Simulation summary

Within HSE06 at r²SCAN's lattice, H at an interstitial site paired with substitutional Mg on the Ga site in gallium monophosphide (GaP) (charge 0, Cs symmetry) (remark: the cell may be too small) is found to have a defect bond length d_H-P from a single-k-point calculation in the 64-site supercell of 1.411 angstrom and a defect bond length d_Mg-H from a single-k-point calculation in the 64-site supercell of 1.924 angstrom.